Calculated properties

| Compound | Space group | Functional | Result |
|---|---|---|---|
| ZnNiSiO$_{4}$ | #63 | r²SCAN+U | 44 component of the elastic stiffness tensor in Voigt notation 81.9 GPa; 55 component of the elastic stiffness tensor in Voigt notation 39.0 GPa; 66 component of the elastic stiffness tensor in Voigt notation 67.2 GPa |
| Hf4CoRu3 | Pmmm | r2SCAN meta-GGA | 11 component of the elastic stiffness tensor in Voigt notation 368 GPa; 12 component of the elastic stiffness tensor in Voigt notation 111 GPa; 13 component of the elastic stiffness tensor in Voigt notation 110 GPa; 22 component of the elastic stiffness tensor in Voigt notation 318 GPa; 23 component of the elastic stiffness tensor in Voigt notation 142 GPa; 33 component of the elastic stiffness tensor in Voigt notation 313 GPa |
| C$_{6}$H$_{6}$BrClKNO$_{3}$S | #14 | r²SCAN+rVV10 | 11 component of the elastic stiffness tensor in Voigt notation 39.5 GPa; 12 component of the elastic stiffness tensor in Voigt notation 10.2 GPa; 13 component of the elastic stiffness tensor in Voigt notation 10.9 GPa; 22 component of the elastic stiffness tensor in Voigt notation 19.9 GPa; 23 component of the elastic stiffness tensor in Voigt notation 10.3 GPa; 33 component of the elastic stiffness tensor in Voigt notation 28.5 GPa |
| cobalt nickel cyclotetraphosphate | #15 | r²SCAN+U | 11 component of the elastic stiffness tensor in Voigt notation 93.4 GPa; 12 component of the elastic stiffness tensor in Voigt notation 41.5 GPa; 13 component of the elastic stiffness tensor in Voigt notation 45.4 GPa; 22 component of the elastic stiffness tensor in Voigt notation 150 GPa; 23 component of the elastic stiffness tensor in Voigt notation 70.3 GPa; 33 component of the elastic stiffness tensor in Voigt notation 114 GPa |
| La$_{4}$GeSb$_{2}$Te | #10 | r²SCAN+rVV10 | 44 component of the elastic stiffness tensor in Voigt notation 48.2 GPa; 55 component of the elastic stiffness tensor in Voigt notation 48.3 GPa; 66 component of the elastic stiffness tensor in Voigt notation 35.1 GPa; 15 component of the elastic stiffness tensor in Voigt notation -20.5 GPa; 25 component of the elastic stiffness tensor in Voigt notation 20.0 GPa; 35 component of the elastic stiffness tensor in Voigt notation -1.4 GPa |
| YPt4Ag | F-43m | r2SCAN meta-GGA | 11 component of the elastic stiffness tensor in Voigt notation 267 GPa; 12 component of the elastic stiffness tensor in Voigt notation 144 GPa; 44 component of the elastic stiffness tensor in Voigt notation 91.7 GPa |
| calcium selenide (CaSe$_{2}$) | #15 | r²SCAN+rVV10 | 11 component of the elastic stiffness tensor in Voigt notation 114 GPa; 12 component of the elastic stiffness tensor in Voigt notation 36.6 GPa; 13 component of the elastic stiffness tensor in Voigt notation 16.3 GPa; 22 component of the elastic stiffness tensor in Voigt notation 62.1 GPa; 23 component of the elastic stiffness tensor in Voigt notation 36.2 GPa; 33 component of the elastic stiffness tensor in Voigt notation 70.2 GPa |
| BiSc$_{2}$SbO$_{8}$ | #65 | r2SCAN meta-GGA | 11 component of the elastic stiffness tensor in Voigt notation 433 GPa; 12 component of the elastic stiffness tensor in Voigt notation 11.5 GPa; 13 component of the elastic stiffness tensor in Voigt notation 139 GPa; 22 component of the elastic stiffness tensor in Voigt notation 314 GPa; 23 component of the elastic stiffness tensor in Voigt notation 112 GPa; 33 component of the elastic stiffness tensor in Voigt notation 379 GPa |
| intermetallic LaScHfPt$_{2}$ | #119 | r2SCAN meta-GGA | 11 component of the elastic stiffness tensor in Voigt notation 175 GPa; 12 component of the elastic stiffness tensor in Voigt notation 75.5 GPa; 13 component of the elastic stiffness tensor in Voigt notation 91.9 GPa; 33 component of the elastic stiffness tensor in Voigt notation 149 GPa; 44 component of the elastic stiffness tensor in Voigt notation 15.6 GPa; 66 component of the elastic stiffness tensor in Voigt notation 41.4 GPa |
| intermetallic Sc$_{3}$HfCu$_{2}$ | #123 | r2SCAN meta-GGA | 11 component of the elastic stiffness tensor in Voigt notation 149 GPa; 12 component of the elastic stiffness tensor in Voigt notation 52.8 GPa; 13 component of the elastic stiffness tensor in Voigt notation 61.2 GPa; 33 component of the elastic stiffness tensor in Voigt notation 130 GPa; 44 component of the elastic stiffness tensor in Voigt notation 51.1 GPa; 66 component of the elastic stiffness tensor in Voigt notation 41.3 GPa |
| silver lead oxide (Ag$_{5}$Pb$_{2}$O$_{6}$) | #162 | r2SCAN meta-GGA | 11 component of the elastic stiffness tensor in Voigt notation 130 GPa; 12 component of the elastic stiffness tensor in Voigt notation 84.6 GPa; 13 component of the elastic stiffness tensor in Voigt notation 86.8 GPa; 33 component of the elastic stiffness tensor in Voigt notation 206 GPa; 44 component of the elastic stiffness tensor in Voigt notation 8.6 GPa; 15 component of the elastic stiffness tensor in Voigt notation -0.7 GPa |
| calcium ruthenium nitride (Ca$_{3}$RuN$_{3}$) | #63 | r2SCAN meta-GGA | 11 component of the elastic stiffness tensor in Voigt notation 192 GPa; 12 component of the elastic stiffness tensor in Voigt notation 63.7 GPa; 13 component of the elastic stiffness tensor in Voigt notation 46.9 GPa; 22 component of the elastic stiffness tensor in Voigt notation 159 GPa; 23 component of the elastic stiffness tensor in Voigt notation 39.6 GPa; 33 component of the elastic stiffness tensor in Voigt notation 212 GPa |
| copper zinc indium sulfide (Cu$_{2}$ZnIn$_{2}$S$_{5}$) | #8 | r2SCAN meta-GGA | 44 component of the elastic stiffness tensor in Voigt notation 37.6 GPa; 55 component of the elastic stiffness tensor in Voigt notation 36.0 GPa; 66 component of the elastic stiffness tensor in Voigt notation 17.9 GPa; 15 component of the elastic stiffness tensor in Voigt notation -3.2 GPa; 25 component of the elastic stiffness tensor in Voigt notation -6.5 GPa; 35 component of the elastic stiffness tensor in Voigt notation 11.3 GPa |
| strontium calcium copper oxide (SrCaCuO$_{3}$) | #44 | r2SCAN meta-GGA | 44 component of the elastic stiffness tensor in Voigt notation 90.8 GPa; 55 component of the elastic stiffness tensor in Voigt notation 45.1 GPa; 66 component of the elastic stiffness tensor in Voigt notation 48.5 GPa |
| marcasite-type ruthenium diarsenide | #58 | r2SCAN meta-GGA | 44 component of the elastic stiffness tensor in Voigt notation 78.5 GPa; 55 component of the elastic stiffness tensor in Voigt notation 148 GPa; 66 component of the elastic stiffness tensor in Voigt notation 149 GPa |
| calcium gold silicide (Ca$_{5}$AuSi$_{2}$) | #140 | r2SCAN meta-GGA | 11 component of the elastic stiffness tensor in Voigt notation 86.6 GPa; 12 component of the elastic stiffness tensor in Voigt notation 26.3 GPa; 13 component of the elastic stiffness tensor in Voigt notation 23.4 GPa; 33 component of the elastic stiffness tensor in Voigt notation 67.5 GPa; 44 component of the elastic stiffness tensor in Voigt notation 18.3 GPa; 66 component of the elastic stiffness tensor in Voigt notation 39.1 GPa |
| intermetallic Sc$_{6}$Ru$_{5}$Ga | #71 | r2SCAN meta-GGA | 44 component of the elastic stiffness tensor in Voigt notation 59.2 GPa; 55 component of the elastic stiffness tensor in Voigt notation 76.5 GPa; 66 component of the elastic stiffness tensor in Voigt notation 59.3 GPa |
| CaBi7Ti6O24 | P1 | r2SCAN meta-GGA | 24 component of the elastic stiffness tensor in Voigt notation -4.9 GPa; 25 component of the elastic stiffness tensor in Voigt notation 0.2 GPa; 26 component of the elastic stiffness tensor in Voigt notation 4.2 GPa; 34 component of the elastic stiffness tensor in Voigt notation -7.4 GPa; 35 component of the elastic stiffness tensor in Voigt notation 0.2 GPa; 36 component of the elastic stiffness tensor in Voigt notation -2.3 GPa |
| ZnSiAs2 | R3m | r2SCAN meta-GGA | 11 component of the elastic stiffness tensor in Voigt notation 121 GPa; 12 component of the elastic stiffness tensor in Voigt notation 60.3 GPa; 13 component of the elastic stiffness tensor in Voigt notation 31.2 GPa; 33 component of the elastic stiffness tensor in Voigt notation 138 GPa; 44 component of the elastic stiffness tensor in Voigt notation 36.8 GPa; 14 component of the elastic stiffness tensor in Voigt notation -8.5 GPa |
| Y$_{8}$BSe$_{3}$S$_{4}$ | #166 | r2SCAN meta-GGA | 11 component of the elastic stiffness tensor in Voigt notation 155 GPa; 12 component of the elastic stiffness tensor in Voigt notation 46.1 GPa; 13 component of the elastic stiffness tensor in Voigt notation 58.6 GPa; 33 component of the elastic stiffness tensor in Voigt notation 145 GPa; 44 component of the elastic stiffness tensor in Voigt notation 70.9 GPa; 14 component of the elastic stiffness tensor in Voigt notation -21.3 GPa |
| NbH$_{10}$C$_{4}$OS$_{2}$Cl$_{3}$ | #1 | r²SCAN+rVV10 | 44 component of the elastic stiffness tensor in Voigt notation 4.0 GPa; 55 component of the elastic stiffness tensor in Voigt notation 4.4 GPa; 66 component of the elastic stiffness tensor in Voigt notation 10.0 GPa; 14 component of the elastic stiffness tensor in Voigt notation 0.1 GPa; 15 component of the elastic stiffness tensor in Voigt notation 0.6 GPa; 16 component of the elastic stiffness tensor in Voigt notation 1.1 GPa |
| intermetallic Rh$_{2}$Zn | #8 | r2SCAN meta-GGA | 44 component of the elastic stiffness tensor in Voigt notation 89.5 GPa; 55 component of the elastic stiffness tensor in Voigt notation 85.1 GPa; 66 component of the elastic stiffness tensor in Voigt notation 80.3 GPa; 15 component of the elastic stiffness tensor in Voigt notation -29.7 GPa; 25 component of the elastic stiffness tensor in Voigt notation 2.6 GPa; 35 component of the elastic stiffness tensor in Voigt notation 10.4 GPa |
| monosodium cyanamide | #57 | r2SCAN meta-GGA | 44 component of the elastic stiffness tensor in Voigt notation 13.2 GPa; 55 component of the elastic stiffness tensor in Voigt notation 13.7 GPa; 66 component of the elastic stiffness tensor in Voigt notation 15.6 GPa |
| Y$_{6}$AsP$_{2}$S$_{3}$ | #12 | r2SCAN meta-GGA | 46 component of the elastic stiffness tensor in Voigt notation -10.3 GPa |